First-principles data

1. gallium nitride GaN, substitutional Cd on the Ga site complexed with a F interstitial defect, charge -1, spin 1/2, about C1 symmetry, nucleus: Cd with 4 N at 2.15 to 2.52 Å and 1 F at 2.37 Å, part of the defect, 2.52 Å from the atom with the most spin: HSE06 atomic spin population (Voronoi partitioning) 0.024 electrons, atomic s spin population ρ_s (PAW sphere) -0.008 electrons, PAW-sphere p spin population of the atom 0.011 electrons, d-projected spin magnetization within the atom's PAW sphere 0.018 electrons, N_f↑ − N_f↓ in the atom's PAW sphere 0.002 electrons
2. monoclinic HfO₂, substitutional Sr on the Hf site, charge -1, spin 1/2, about C1 symmetry, nucleus: Hf with 7 O at 1.97 to 2.30 Å, 2.09 Å from the atom with the most spin: HSE06 (remark: this charge is never the stable one) atomic spin population (Voronoi partitioning) -0.012 electrons, atomic s spin population ρ_s (PAW sphere) -0.001 electrons, d-projected spin magnetization within the atom's PAW sphere -0.012 electrons
3. HfZrO4 in Pc, C on O's site next to Ta on Hf's site, polar orthorhombic phase, Hf and Zr in alternate (001) planes, charge 0, spin 1/2, on the O site with 2 Hf and 1 Zr at a mean 2.11 Å, about C1 symmetry, nucleus: Ta with 1 C at 1.97 Å and 6 O at 2.04 to 2.26 Å, part of the defect, 1.97 Å from the atom with the most spin: PBEsol on HSE06 geometries (remark: this charge is never the stable one) atomic spin population (Voronoi partitioning) 0.074 electrons
4. zinc-blende InP in F-43m, N on P's site next to O on P's site, charge 0, spin 1/2, about Cs symmetry, nucleus: P with 4 In at 2.56 Å, 6.55 Å from the atom with the most spin, mean of 2 alike: DD-PBE0 on HSE06 geometries atomic spin population (Voronoi partitioning) 0.013 electrons
5. cubic diamond (C), substitutional Fe atom, charge +1, spin 1/2, about D2d symmetry, nucleus: Fe with 4 C at 1.75 Å, part of the defect and with the most spin: PBEsol on HSE06 geometries (remark: not a gapped ground state in this method) atomic spin population (Voronoi partitioning) 0.716 electrons
6. 4H-SiC, substitutional Al on the Si site complexed with substitutional Al on the Si site, 4H polytype, charge -1, spin 1/2, on the hexagonal site of Si and the hexagonal site of Si, about Cs symmetry, nucleus: C with 4 Si at 1.88 to 1.89 Å, 3.0 Å from the atom with the most spin, mean of 2 alike: r²SCAN on HSE06 geometries atomic spin population (Voronoi partitioning) 0.021 electrons
7. gallium arsenide GaAs, substitutional N on the As site complexed with substitutional Sn on the Ga site, charge 0, spin 1/2, about C3v symmetry, nucleus: Ga with 1 N at 2.03 Å and 3 As at 2.47 to 2.52 Å, 2.03 Å from the atom with the most spin, mean of 3 alike: HSE06 atomic spin population (Voronoi partitioning) 0.018 electrons, atomic s spin population ρ_s (PAW sphere) 0.002 electrons, PAW-sphere p spin population of the atom 0.007 electrons, d-projected spin magnetization within the atom's PAW sphere 0.001 electrons
8. baddeleyite (ZrO₂), substitutional Ir on the Zr site, charge +2, spin 3/2, about C1 symmetry, nucleus: Zr with 7 O at 2.04 to 2.25 Å, 3.23 Å from the atom with the most spin: DD-PBE0 on HSE06 geometries atomic spin population (Voronoi partitioning) 0.000 electrons
9. Si, substitutional S atom complexed with a H interstitial defect, charge 0, spin 1/2, about C3v symmetry, nucleus: Si with 1 S at 2.33 Å and 3 Si at 2.34 to 2.35 Å, with the most spin, mean of 3 alike: DD-PBE0 on HSE06 geometries (remark: the cell is far too small for this state) atomic spin population (Voronoi partitioning) 0.080 electrons
10. Ge, C–vacancy pair, at the measured lattice, charge -2, spin 1, about Cs symmetry, nucleus: Ge with 4 Ge at 2.44 to 2.48 Å, 3.55 Å from the atom with the most spin: r²SCAN on HSE06 geometries atomic spin population (Voronoi partitioning) 0.040 electrons
11. zinc-blende Si₀.₅Ge₀.₅, substitutional Au on the Si site, an ordered alloy, charge +1, spin 1, about C1 symmetry, nucleus: Si with 4 Ge at 2.38 to 2.41 Å, 3.96 Å from the atom with the most spin, mean of 2 alike: DD-PBE0 on HSE06 geometries (remark: the ground state is unsure) atomic spin population (Voronoi partitioning) 0.039 electrons
12. sinoite (Si₂N₂O), substitutional Mn on the Si site, charge -1, spin 2, about C1 symmetry, nucleus: Mn with 1 O at 1.81 Å and 3 N at 1.87 to 1.96 Å, part of the defect and with the most spin: r²SCAN on HSE06 geometries atomic spin population (Voronoi partitioning) 3.611 electrons